When a free-standing (10-10) film of 6 cation layers cut from wurtzite (P63mc) AlN (3×2 cell, bare, doped with 1 La for Al per 92 Å² cell, dopants in the outermost cation layer) is calculated with one-shot HSE06 on r2SCAN+rVV10 orbitals and geometries (remark: not checked against measurements; the k-mesh can miss a band edge), the ionisation potential of the dopant-side surface is 5.27 eV, the IE (face away from the dopants) is 6.37 eV, the electron affinity of the surface near the dopants is 1.61 eV, the E_vac − E_CBM at the far surface is 2.71 eV and the calculated band gap (counting any surface states) is 3.66 eV.
When an O atom (bonded to 2 Ga and 1 Zn; 3.57 Å from the defect) at an O vacancy (charge +2; the missing O was bonded to 3 Ga; nearest metals Ga at 2.2 Å, Ga at 2.5 Å, Ga at 2.6 Å, Ga at 3.1 Å and Zn at 3.1 Å) in amorphous Ga-Zn oxide (Ga:Zn = 5:1) is calculated with HSE06 on r2SCAN geometries (remark: such values missed their lab check; a learned potential made the glass), the ¹⁷O quadrupolar coupling constant C_Q is 5.20 MHz.